DFT results

copper [Fm-3m], unsupported 0.62-nm-thick nanosheet with (111) faces, made, 3 atomic layers thick, top surface covered by an ordered nitrogen overlayer at 9 atoms nm⁻², T = 300 K, current ∥ [10-1] by PBEsol on rescaled r2SCAN geometries (remark: not checked against measurements) => ballistic electrical conductance per unit width with a rigid -0.2 eV shift of the Fermi level 5.34 G₀/nm, ballistic electrical conductance per unit width with a rigid -0.1 eV shift of the Fermi level 5.62 G₀/nm, ballistic electrical conductance per unit width with a rigid +0.1 eV shift of the Fermi level 4.94 G₀/nm, ballistic electrical conductance per unit width with a rigid +0.2 eV shift of the Fermi level 4.06 G₀/nm
molybdenum [Im-3m], unsupported 1.1-nm-thick nanosheet with (100) faces, made, 7 atomic layers thick, top surface covered by an ordered nitrogen overlayer at 10.1 atoms nm⁻², T = 300 K, current ∥ [001] by PBEsol on rescaled r2SCAN geometries (remark: not checked against measurements) => ballistic electrical conductance per unit width with a rigid -0.2 eV shift of the Fermi level 11.1 G₀/nm, ballistic electrical conductance per unit width with a rigid -0.1 eV shift of the Fermi level 11.1 G₀/nm, ballistic electrical conductance per unit width with a rigid +0.1 eV shift of the Fermi level 13.1 G₀/nm, ballistic electrical conductance per unit width with a rigid +0.2 eV shift of the Fermi level 13.0 G₀/nm
tungsten silicide [I4/mmm], unsupported 0.68-nm-thick nanosheet with (110) faces, made, 3 atomic layers thick, top surface covered by an ordered chlorine overlayer at 5.6 atoms nm⁻², T = 300 K, current ∥ [1-1-1] by RPBE on rescaled r2SCAN geometries (remark: not checked against measurements) => ballistic electrical conductance per unit width with a rigid -0.2 eV shift of the Fermi level 3.67 G₀/nm, ballistic electrical conductance per unit width with a rigid -0.1 eV shift of the Fermi level 5.29 G₀/nm, ballistic electrical conductance per unit width with a rigid +0.1 eV shift of the Fermi level 4.57 G₀/nm, ballistic electrical conductance per unit width with a rigid +0.2 eV shift of the Fermi level 3.80 G₀/nm
osmium [P6_3/mmc], unsupported 1.19-nm-thick nanosheet with (10-10) faces, made, thickness 10 atomic layers, two Os-terminated surfaces, each cut 0.79 Å above the underlying layer, T = 300 K, I ∥ [1-210] by PBEsol on rescaled r2SCAN geometries (remark: not checked against measurements; functionals differ widely on its moments) => ballistic Landauer conductance per width 19.8 G₀/nm, ballistic conductance normalised to cross-sectional area 1.30 ×10¹⁵ S/m², ballistic conductance per unit area relative to bulk 1.09, bulk-normalized conductivity (CRTA, same τ as bulk) 0.815
platinum [Fm-3m], unsupported 1.36-nm-thick nanosheet with (111) faces, made, 6-layer slab at 300 K, current in the [1-21] direction by PBEsol + non-self-consistent spin-orbit coupling (remark: not checked against measurements) => ballistic Landauer conductance per width 26.0 G₀/nm, ballistic conductance normalised to cross-sectional area 1.48 ×10¹⁵ S/m², ballistic conductance per unit area relative to bulk 0.836, bulk-normalized conductivity (CRTA, same τ as bulk) 0.750
wolfram [Im-3m], unsupported 0.46-nm-thick nanosheet with (111) faces, made, 5-layer slab at 300 K, current in the [10-1] direction by RPBE on rescaled r2SCAN geometries (remark: not checked against measurements; very sensitive to the Fermi level) => ballistic electrical conductance per unit width with a rigid -0.2 eV shift of the Fermi level 4.29 G₀/nm, ballistic electrical conductance per unit width with a rigid -0.1 eV shift of the Fermi level 4.06 G₀/nm, ballistic electrical conductance per unit width with a rigid +0.1 eV shift of the Fermi level 1.44 G₀/nm, ballistic electrical conductance per unit width with a rigid +0.2 eV shift of the Fermi level 2.42 G₀/nm
metallic silver [Fm-3m], unsupported 0.62-nm-thick nanosheet with (100) faces, made, 3-layer slab at 300 K, current in the [011] direction by r2SCAN meta-GGA (remark: not checked against measurements) => ballistic electrical conductance per unit width with a rigid -0.2 eV shift of the Fermi level 6.85 G₀/nm, ballistic electrical conductance per unit width with a rigid -0.1 eV shift of the Fermi level 7.20 G₀/nm, ballistic electrical conductance per unit width with a rigid +0.1 eV shift of the Fermi level 7.70 G₀/nm, ballistic electrical conductance per unit width with a rigid +0.2 eV shift of the Fermi level 7.94 G₀/nm
Ru [P63/mmc], free-standing 1.17 nm thick (10-10) film, 10 atomic layers, both faces Ru-terminated and cut 0.78 Å above the next layer, 300 K, current along [1-210] by RPBE on rescaled r2SCAN geometries (remark: not checked against measurements; functionals differ widely on its moments) => ballistic electrical conductance per unit width with a rigid -0.2 eV shift of the Fermi level 19.4 G₀/nm, ballistic electrical conductance per unit width with a rigid -0.1 eV shift of the Fermi level 19.9 G₀/nm, ballistic electrical conductance per unit width with a rigid +0.1 eV shift of the Fermi level 20.4 G₀/nm, ballistic electrical conductance per unit width with a rigid +0.2 eV shift of the Fermi level 20.5 G₀/nm
Ta [Im-3m], free-standing 0.7 nm thick (110) film, 3 atomic layers, with 6.5 O atoms/nm² adsorbed in an ordered layer on the top face, 300 K, current along [001] by RPBE on rescaled r2SCAN geometries (remark: not checked against measurements) => ballistic Landauer conductance per width 9.60 G₀/nm, ballistic conductance normalised to cross-sectional area 1.05 ×10¹⁵ S/m², ballistic conductance per unit area relative to bulk 0.603, bulk-normalized conductivity (CRTA, same τ as bulk) 0.440, ballistic conductance ratio G/G_clean (same crystallographic direction) 0.580
CuAl2 [I4/mcm], free-standing 0.75 nm thick (101) film, 12 atomic layers, both faces Al-terminated and cut 0.34 Å above the next Cu layer, with 4.3 H atoms/nm² adsorbed in an ordered layer on the top face, 300 K, current along [010] by RPBE on rescaled r2SCAN geometries (remark: not checked against measurements) => ballistic Landauer conductance per width 4.68 G₀/nm, ballistic conductance normalised to cross-sectional area 0.475 ×10¹⁵ S/m², ballistic conductance per unit area relative to bulk 0.504, bulk-normalized conductivity (CRTA, same τ as bulk) 0.286, ballistic conductance ratio G/G_clean (same crystallographic direction) 0.716
iridium [Fm-3m], unsupported 0.68-nm-thick nanosheet with (110) faces, made, 5-layer slab at 300 K, current in the [1-10] direction by PBEsol on rescaled r2SCAN geometries (remark: not checked against measurements; functionals differ widely on its moments) => ballistic Landauer conductance per width 15.4 G₀/nm, ballistic conductance normalised to cross-sectional area 1.76 ×10¹⁵ S/m², ballistic conductance per unit area relative to bulk 0.862, bulk-normalized conductivity (CRTA, same τ as bulk) 0.540
titanium monoaluminide [P4/mmm], unsupported 0.46-nm-thick nanosheet with (111) faces, made, 2 atomic layers thick, transport along [1-10] at 300 K, indices refer to the four-atom unit cell by r2SCAN meta-GGA (remark: not checked against measurements; a lower magnetic state may have been missed; magnetic here, unlike the bulk, perhaps spuriously) => ballistic electrical conductance per unit width with a rigid -0.2 eV shift of the Fermi level 2.94 G₀/nm, ballistic electrical conductance per unit width with a rigid -0.1 eV shift of the Fermi level 3.87 G₀/nm, ballistic electrical conductance per unit width with a rigid +0.1 eV shift of the Fermi level 4.69 G₀/nm, ballistic electrical conductance per unit width with a rigid +0.2 eV shift of the Fermi level 4.60 G₀/nm